TaMo2 (space group Fmmm) (-0.75% biaxial strain in the (001) plane) was studied in PBE, where its longest Mo–neighbour distance in the first coordination sphere equals 3.237 Å and its out-of-plane strain normal to (001) equals 0.724 %.